First-principles data

1. a-InZnO (In:Zn = 2:1), In atom (with a share of the trapped electrons; neighbours O at 2.11, 2.14, 2.17 and 2.19 Å; nearest metal In at 2.92 Å; 4.39 Å from the defect) at interstitial H (charge -1; as a hydroxyl; nearest metals Zn at 2.5 Å, Zn at 2.6 Å, Zn at 2.6 Å, In at 2.7 Å and In at 2.8 Å): r2SCAN meta-GGA (remark: a learned potential made the glass; it may ionize in a larger cell; metals trap two of the electrons, and in HSE06 such forms are almost never as stable as charge +1) increase in s-electron count within the atomic sphere relative to the same atom without the defect 0.08
2. amorphous In-Ga-Zn oxide (In:Ga:Zn = 1:2:1), In atom (with a share of the trapped electrons; neighbours O at 2.04, 2.17 and 2.20 Å; nearest metal Ga at 2.85 Å; 1.79 Å from the defect) at an O vacancy (charge 0; the missing O was bonded to 1 In, 1 Ga and 1 Zn; nearest metals Ga at 1.7 Å, In at 1.8 Å, Zn at 1.9 Å, Ga at 3.7 Å and In at 4.0 Å): r2SCAN meta-GGA (remark: a learned potential made the glass) increase in s-electron count within the atomic sphere relative to the same atom without the defect 0.13
3. non-crystalline In–Ga–Zn oxide with [In]:[Ga]:[Zn] = 1:3:2, Zn atom (with a share of the trapped electrons; neighbours O at 1.99, 2.00 and 2.11 Å; nearest metal Ga at 2.37 Å; 1.74 Å from the defect) at an O vacancy holding one H (charge -1; as H on metal; the missing O was bonded to 2 Ga and 1 Zn; nearest metals Ga at 1.6 Å, Zn at 1.7 Å, Ga at 1.9 Å, Ga at 2.9 Å and Zn at 3.4 Å): r2SCAN meta-GGA (remark: a learned potential made the glass; it may ionize in a larger cell; metals trap two of the electrons, and in HSE06 such forms are almost never as stable as charge +1) increase in s-electron count within the atomic sphere relative to the same atom without the defect 0.10
4. amorphous form of Ga$_{2}$O$_{3}$, Ga atom (with a share of the trapped electrons; neighbours O at 1.85, 1.88 and 1.92 Å; nearest metal Ga at 2.42 Å; 2.95 Å from the defect) at interstitial H (charge -1; as a hydroxyl; nearest metals Ga at 2.4 Å, Ga at 2.5 Å, Ga at 2.8 Å, Ga at 3.0 Å and Ga at 3.0 Å): r2SCAN meta-GGA (remark: a learned potential made the glass; metals trap two of the electrons; includes a lasting rearrangement of the glass) increase in s-electron count within the atomic sphere relative to the same atom without the defect 0.09
5. amorphous In-Ga-Zn oxide (In:Ga:Zn = 3:1:1), In atom (with a share of the trapped electrons; neighbours O at 2.11, 2.27 and 2.28 Å; nearest metal In at 2.94 Å; 2.64 Å from the defect) at an O vacancy holding one H (charge -1; as H on metal; the missing O was bonded to 2 In and 2 Zn; nearest metals Zn at 1.7 Å, In at 2.2 Å, Zn at 2.3 Å, In at 2.6 Å and Zn at 3.7 Å): r2SCAN meta-GGA (remark: a learned potential made the glass; it may ionize in a larger cell; metals trap two of the electrons, and in HSE06 such forms are almost never as stable as charge +1) increase in s-electron count within the atomic sphere relative to the same atom without the defect 0.26
6. a-InGaO (In:Ga = 1:5), In atom (with a share of the trapped electrons; neighbours O at 2.09, 2.20 and 2.21 Å; nearest metal In at 2.80 Å; 2.71 Å from the defect) at interstitial H (charge -1; as a hydroxyl; nearest metals Ga at 2.3 Å, Ga at 2.6 Å, In at 2.7 Å, Ga at 2.8 Å and Ga at 3.1 Å): r2SCAN meta-GGA (remark: a learned potential made the glass; metals trap two of the electrons, and in HSE06 such forms are almost never as stable as charge +1) increase in s-electron count within the atomic sphere relative to the same atom without the defect 0.23
7. non-crystalline In–Ga–Zn oxide with [In]:[Ga]:[Zn] = 5:1:6, In atom (with a share of the trapped electrons; neighbours O at 2.10, 2.13, 2.22 and 2.27 Å; nearest metal Zn at 2.84 Å; 2.43 Å from the defect) at an O vacancy holding one H (charge -1; as H on metal; the missing O was bonded to 1 In and 2 Zn; nearest metals Zn at 1.9 Å, Zn at 2.0 Å, In at 2.4 Å, In at 2.7 Å and Zn at 2.8 Å): r2SCAN meta-GGA (remark: a learned potential made the glass; metals trap two of the electrons, and in HSE06 such forms are almost never as stable as charge +1) increase in s-electron count within the atomic sphere relative to the same atom without the defect 0.10